{"formula": "β-Si₃N₄(0001) with a mixed termination of 6.0 OH nm⁻² and 6.0 NH nm⁻²", "case": "etch step (*N)2(*NH)Si(OH) + HF(g) → (*N)(*NH)SiF(OH) + *NH (HF breaking the Si-N back bond (to *N), with a neighbouring group of the surface as the proton's relay), lateral cell size: 1.50 nm²", "xc": "transition-state theory on HSE06-D3(BJ)//r²SCAN+rVV10", "remark": "r2SCAN+rVV10 missed its lab check on barriers; the surface is metastable, as it has a lower form", "log10 of the rate of crossing the barrier in s⁻¹ (from the gas at 1 Torr, per free site, 25 °C)": -15.8, "log10 of the rate of crossing the barrier in s⁻¹ (from the gas at 1 Torr, per free site, 250 °C)": -8.0, "log10 of the rate of crossing the barrier in s⁻¹ (from the gas at 1 Torr, per free site, 600 °C)": -3.8, "log10 of the rate constant of crossing the barrier in s⁻¹ (from the adsorbed state, 25 °C)": -13.9, "log10 of the rate constant of crossing the barrier in s⁻¹ (from the adsorbed state, 250 °C)": -2.6, "log10 of the rate constant of crossing the barrier in s⁻¹ (from the adsorbed state, 600 °C)": 3.4}
{"formula": "Ge(001)-(2×1) with all other surface sites capped by Cl", "case": "reaction SiH2Cl2(g) → SiHCl2* + H* (dissociative adsorption) at the two atoms of one dimer (bare Ge and bare Ge), 2.56 nm² simulation cell", "xc": "transition-state theory on rev-vdW-DF2//r²SCAN+rVV10", "remark": "r2SCAN+rVV10 missed its lab check on barriers", "log10 of the rate of crossing the barrier in s⁻¹ (from the gas at 1 Torr, per free site, 300 °C)": -1.7, "log10 of the rate of crossing the barrier in s⁻¹ (from the gas at 1 Torr, per free site, 400 °C)": -1.3, "log10 of the rate of crossing the barrier in s⁻¹ (from the gas at 1 Torr, per free site, 500 °C)": -0.9, "log10 of the rate constant of crossing the barrier in s⁻¹ (from the adsorbed state, 300 °C)": 4.3, "log10 of the rate constant of crossing the barrier in s⁻¹ (from the adsorbed state, 400 °C)": 5.5, "log10 of the rate constant of crossing the barrier in s⁻¹ (from the adsorbed state, 500 °C)": 6.3}
{"formula": "(2×1)-reconstructed Si(100) carrying one H on every dimer atom", "case": "etch step (*O)2(*SiH)SiF + HF(g) → (*O)2SiF2 + *SiH2 (HF breaking the Si-Si dimer bond; O inserted in two of its back bonds), in-plane supercell area: 1.18 nm2", "xc": "transition-state theory on ωB97M-V//r²SCAN+rVV10 with a CCSD(T) cluster correction", "remark": "r2SCAN+rVV10 missed its lab check on barriers", "log10 of the rate of crossing the barrier in s⁻¹ (from the gas at 1 Torr, per free site, 25 °C)": -23.7, "log10 of the rate of crossing the barrier in s⁻¹ (from the gas at 1 Torr, per free site, 250 °C)": -12.3, "log10 of the rate of crossing the barrier in s⁻¹ (from the gas at 1 Torr, per free site, 600 °C)": -6.1, "log10 of the rate constant of crossing the barrier in s⁻¹ (from the adsorbed state, 25 °C)": -18.0, "log10 of the rate constant of crossing the barrier in s⁻¹ (from the adsorbed state, 250 °C)": -5.2}
{"formula": "(0001) surface of AlN, hydrogen-terminated away from the reaction site", "case": "reaction Ga(CH3)3(g) + NH2* → NH(Ga(CH3)2)* + CH4(g) (exchange with a surface group; the two bonds swap partners) at a surface Al atom, 75% H coverage of the top-layer atoms, H bonded to a neighbouring Al, lateral cell area 1.00 nm²", "xc": "transition-state theory on rev-vdW-DF2//r²SCAN+rVV10", "remark": "not checked against measurements; a lower path may exist; the surface rearranged as it relaxed", "log10 of the rate of crossing the barrier in s⁻¹ (from the gas at 1 Torr, per free site, 1100 °C)": -2.9, "log10 of the rate of crossing the barrier in s⁻¹ (from the gas at 1 Torr, per free site, 1350 °C)": -2.3, "log10 of the rate of crossing the barrier in s⁻¹ (from the gas at 1 Torr, per free site, 1600 °C)": -1.9, "log10 of the rate constant of crossing the barrier in s⁻¹ (from the adsorbed state, 1100 °C)": 7.5}
{"formula": "a-Al₂O₃ with an areal fluorine density of 7.2×10¹⁴ cm⁻²", "case": "ligand transfer F* + SiHCl(CH3)2 → Cl* + SiHF(CH3)2, which hands Cl to a top Al atom (originally bonded to 2 O and 2 F), in-plane supercell area: 1.11 nm2", "xc": "transition-state theory on HSE06-D3(BJ)//r²SCAN+rVV10", "remark": "r2SCAN+rVV10 missed its lab check on barriers; one patch of a glass that a learned potential made; the barrier may be largely the molecule's release from another site; the surface is metastable, as it has a lower form", "log10 of the rate of crossing the barrier in s⁻¹ (from the gas at 1 Torr, per free site, 150 °C)": -1.1, "log10 of the rate of crossing the barrier in s⁻¹ (from the gas at 1 Torr, per free site, 250 °C)": -0.9, "log10 of the rate of crossing the barrier in s⁻¹ (from the gas at 1 Torr, per free site, 350 °C)": -0.7, "log10 of the rate constant of crossing the barrier in s⁻¹ (from the adsorbed state, 150 °C)": 0.9, "log10 of the rate constant of crossing the barrier in s⁻¹ (from the adsorbed state, 250 °C)": 3.1, "log10 of the rate constant of crossing the barrier in s⁻¹ (from the adsorbed state, 350 °C)": 4.6}
{"formula": "α-AlF3(01-12) with one added AlF3 unit", "case": "ligand transfer F* + NbCl5 → Cl* + NbFCl4, which hands Cl to the added Al atom (originally bonded to 5 F), 1.92 nm² cell", "xc": "transition-state theory on rev-vdW-DF2//r²SCAN+rVV10", "remark": "r2SCAN+rVV10 missed its lab check on barriers; a higher saddle may lie on the way; a lower path may exist; the barrier may be largely the molecule's release from another site; the products lie above the transition state", "log10 of the rate of crossing the barrier in s⁻¹ (from the gas at 1 Torr, per free site, 350 °C)": 0.0, "log10 of the rate constant of crossing the barrier in s⁻¹ (from the adsorbed state, 150 °C)": -3.8, "log10 of the rate constant of crossing the barrier in s⁻¹ (from the adsorbed state, 250 °C)": -0.6, "log10 of the rate constant of crossing the barrier in s⁻¹ (from the adsorbed state, 350 °C)": 1.6}
{"formula": "Si(001)-(2×1)-H surface, one C atom located just below the surface reaction site", "case": "reaction Ge2H6(g) + H* → GeH3* + GeH4(g) (exchange with a surface group; the molecule's Ge atom gives one of its own H atoms to the leaving group, and takes the surface's) at a surface Si atom, 2.36 nm² simulation cell", "xc": "transition-state theory on ωB97M-V//r²SCAN+rVV10 with a CCSD(T) cluster correction", "remark": "not checked against measurements", "log10 of the rate of crossing the barrier in s⁻¹ (from the gas at 1 Torr, per free site, 400 °C)": -7.0, "log10 of the rate of crossing the barrier in s⁻¹ (from the gas at 1 Torr, per free site, 600 °C)": -4.6, "log10 of the rate of crossing the barrier in s⁻¹ (from the gas at 1 Torr, per free site, 800 °C)": -3.1, "log10 of the rate of crossing the barrier in s⁻¹ (from the gas at 1 Torr, per free site, 1000 °C)": -2.0, "log10 of the rate constant of crossing the barrier in s⁻¹ (from the adsorbed state, 400 °C)": 0.7, "log10 of the rate constant of crossing the barrier in s⁻¹ (from the adsorbed state, 600 °C)": 3.7}
{"formula": "hydroxylated (101) surface of α-cristobalite SiO₂, 4.9 OH nm⁻², all single silanols", "case": "reaction O-Ru(C5H5)* + H2O → O-Ru(OH)* + CpH (co-reactant's ligand exchange; following O-H* + RuCp2 → O-Ru(C5H5)* + CpH; the grafted Ru is bonded to one O and one OH of the surface), 1.63 nm² simulation cell", "xc": "transition-state theory on HSE06-D3(BJ)//r²SCAN+rVV10", "remark": "r2SCAN+rVV10 missed its lab check on barriers; a lower path may exist; a spin crossing wasn't calculated; the products lie above the transition state", "log10 of the rate of crossing the barrier in s⁻¹ (from the gas at 1 Torr, per free site, 200 °C)": -5.2, "log10 of the rate of crossing the barrier in s⁻¹ (from the gas at 1 Torr, per free site, 300 °C)": -4.1, "log10 of the rate of crossing the barrier in s⁻¹ (from the gas at 1 Torr, per free site, 400 °C)": -3.3, "log10 of the rate constant of crossing the barrier in s⁻¹ (from the adsorbed state, 100 °C)": -7.7, "log10 of the rate constant of crossing the barrier in s⁻¹ (from the adsorbed state, 200 °C)": -3.6, "log10 of the rate constant of crossing the barrier in s⁻¹ (from the adsorbed state, 300 °C)": -0.9}
{"formula": "H-covered Si(001)-2×1", "case": "reaction SnH4(g) + H* → SnH3* + H2(g) (exchange with a surface group; the two bonds swap partners) at a surface Ge atom next to Si, 2.36 nm² cell", "xc": "transition-state theory on ωB97M-V//r²SCAN+rVV10", "remark": "not checked against measurements", "log10 of the rate of crossing the barrier in s⁻¹ (from the gas at 1 Torr, per free site, 400 °C)": -11.8, "log10 of the rate of crossing the barrier in s⁻¹ (from the gas at 1 Torr, per free site, 600 °C)": -8.3, "log10 of the rate of crossing the barrier in s⁻¹ (from the gas at 1 Torr, per free site, 800 °C)": -6.1, "log10 of the rate of crossing the barrier in s⁻¹ (from the gas at 1 Torr, per free site, 1000 °C)": -4.5, "log10 of the rate constant of crossing the barrier in s⁻¹ (from the adsorbed state, 400 °C)": -4.2, "log10 of the rate constant of crossing the barrier in s⁻¹ (from the adsorbed state, 600 °C)": -0.4}
{"formula": "bare germanium (001) wafer surface, 2×1 reconstructed", "case": "reaction PH3(g) → PH2* + H* (dissociative adsorption; PH2 goes to the Ge atom and H to the Sn atom) at neighbouring atoms of two dimers in one row (bare Ge and bare Sn), 2.56 nm² simulation cell", "xc": "transition-state theory on HSE06-D3(BJ)//r²SCAN+rVV10", "remark": "r2SCAN+rVV10 missed its lab check on barriers", "log10 of the rate of crossing the barrier in s⁻¹ (from the gas at 1 Torr, per free site, 300 °C)": 3.6, "log10 of the rate of crossing the barrier in s⁻¹ (from the gas at 1 Torr, per free site, 400 °C)": 3.4, "log10 of the rate of crossing the barrier in s⁻¹ (from the gas at 1 Torr, per free site, 500 °C)": 3.3, "log10 of the rate constant of crossing the barrier in s⁻¹ (from the adsorbed state, 300 °C)": 4.9, "log10 of the rate constant of crossing the barrier in s⁻¹ (from the adsorbed state, 400 °C)": 6.0, "log10 of the rate constant of crossing the barrier in s⁻¹ (from the adsorbed state, 500 °C)": 6.8}
{"formula": "clean GaAs(111)B-2×2", "case": "reaction Ga(CH3)3(g) → Ga(CH3)2* + CH3* (dissociative adsorption) at two atoms of one trimer (bare As and bare As), 1.66 nm² cell", "xc": "transition-state theory on HSE06-D3(BJ)//r²SCAN+rVV10", "remark": "r2SCAN+rVV10 missed its lab check on barriers", "log10 of the rate of crossing the barrier in s⁻¹ (from the gas at 1 Torr, per free site, 400 °C)": -6.1, "log10 of the rate of crossing the barrier in s⁻¹ (from the gas at 1 Torr, per free site, 550 °C)": -4.9, "log10 of the rate of crossing the barrier in s⁻¹ (from the gas at 1 Torr, per free site, 700 °C)": -4.0, "log10 of the rate constant of crossing the barrier in s⁻¹ (from the adsorbed state, 400 °C)": 1.1, "log10 of the rate constant of crossing the barrier in s⁻¹ (from the adsorbed state, 550 °C)": 3.2, "log10 of the rate constant of crossing the barrier in s⁻¹ (from the adsorbed state, 700 °C)": 4.6}
{"formula": "pristine (110) facet of rutile-phase SnO₂", "case": "etch step CHF3(g) → CF2 (near the surface, with no covalent bond to it) + F (on 1 Sn) + H (on 1 O) (CHF3 breaking its C-F bond), lateral cell size: 1.29 nm²", "xc": "transition-state theory on r²SCAN+rVV10", "remark": "not checked against measurements; sensitive to the slab's thickness", "log10 of the rate of crossing the barrier in s⁻¹ (from the gas at 1 Torr, per free site, 250 °C)": 3.3, "log10 of the rate of crossing the barrier in s⁻¹ (from the gas at 1 Torr, per free site, 600 °C)": 3.0, "log10 of the rate constant of crossing the barrier in s⁻¹ (from the adsorbed state, 25 °C)": 3.3, "log10 of the rate constant of crossing the barrier in s⁻¹ (from the adsorbed state, 250 °C)": 7.4, "log10 of the rate constant of crossing the barrier in s⁻¹ (from the adsorbed state, 600 °C)": 9.7}
{"formula": "hydroxylated monoclinic ZrO₂(001) with 7.5 bridging OH/nm²", "case": "reaction O-H* + MoO2Cl2 → O-MoO2Cl* + HCl (first ligand exchange), 1.07 nm² simulation cell", "xc": "transition-state theory on RPBE//r²SCAN+rVV10", "remark": "r2SCAN+rVV10 missed its lab check on barriers", "log10 of the rate of crossing the barrier in s⁻¹ (from the gas at 1 Torr, per free site, 400 °C)": -7.1, "log10 of the rate constant of crossing the barrier in s⁻¹ (from the adsorbed state, 100 °C)": -2.6, "log10 of the rate constant of crossing the barrier in s⁻¹ (from the adsorbed state, 200 °C)": 0.9, "log10 of the rate constant of crossing the barrier in s⁻¹ (from the adsorbed state, 300 °C)": 3.3, "log10 of the rate constant of crossing the barrier in s⁻¹ (from the adsorbed state, 400 °C)": 4.9}
{"formula": "amorphous HfO2 with 6.7 F per nm²", "case": "ligand transfer F* + AlCl(CH3)2 → CH3* + AlFCl(CH3), which hands CH3 to a top Hf atom (originally bonded to 5 F and 1 O), 1.19 nm² cell", "xc": "transition-state theory on RPBE//r²SCAN+rVV10", "remark": "r2SCAN+rVV10 missed its lab check on barriers; one patch of a glass that a learned potential made; the barrier may be largely the molecule's release from another site; the products lie above the transition state; the surface is metastable, as it has a lower form", "log10 of the rate of crossing the barrier in s⁻¹ (from the gas at 1 Torr, per free site, 350 °C)": -6.0, "log10 of the rate constant of crossing the barrier in s⁻¹ (from the adsorbed state, 150 °C)": -1.1, "log10 of the rate constant of crossing the barrier in s⁻¹ (from the adsorbed state, 250 °C)": 1.4, "log10 of the rate constant of crossing the barrier in s⁻¹ (from the adsorbed state, 350 °C)": 3.2}
{"formula": "amorphous InGaZnO₄ with an areal OH density of 6.9 groups/nm²", "case": "reaction O-SiH2I* + H2O → O-SiH2(OH)* + HI (co-reactant's ligand exchange; following O-H* + SiH2I2 → O-SiH2I* + HI; the grafted Si is bonded to one O of the surface), 1.16 nm² simulation cell", "xc": "transition-state theory on RPBE//r²SCAN+rVV10", "remark": "r2SCAN+rVV10 missed its lab check on barriers; a higher saddle may lie on the way; a lower path may exist; one patch of a glass that a learned potential made; the products lie above the transition state", "log10 of the rate of crossing the barrier in s⁻¹ (from the gas at 1 Torr, per free site, 200 °C)": -4.0, "log10 of the rate of crossing the barrier in s⁻¹ (from the gas at 1 Torr, per free site, 300 °C)": -3.1, "log10 of the rate of crossing the barrier in s⁻¹ (from the gas at 1 Torr, per free site, 400 °C)": -2.5, "log10 of the rate constant of crossing the barrier in s⁻¹ (from an intermediate, 100 °C)": 6.0, "log10 of the rate constant of crossing the barrier in s⁻¹ (from an intermediate, 200 °C)": 7.5, "log10 of the rate constant of crossing the barrier in s⁻¹ (from an intermediate, 300 °C)": 8.6}
{"formula": "Cl-covered pseudomorphic Si₀.₇₅Ge₀.₂₅(001)-2×1 with the in-plane lattice of Si, film strain −1.0%", "case": "reaction H(g) + Cl* → HCl(g) (abstraction by a radical) at a surface Si atom, 2.36 nm² simulation cell", "xc": "transition-state theory on HSE06-D3(BJ)//r²SCAN+rVV10 with a ωB97M-V cluster correction", "remark": "r2SCAN+rVV10 missed its lab check on barriers; one random arrangement of the alloy", "log10 of the rate of crossing the barrier in s⁻¹ (from the gas at 1 Torr, per free site, 400 °C)": 1.9, "log10 of the rate of crossing the barrier in s⁻¹ (from the gas at 1 Torr, per free site, 600 °C)": 2.9, "log10 of the rate of crossing the barrier in s⁻¹ (from the gas at 1 Torr, per free site, 800 °C)": 3.5, "log10 of the rate of crossing the barrier in s⁻¹ (from the gas at 1 Torr, per free site, 1000 °C)": 3.9}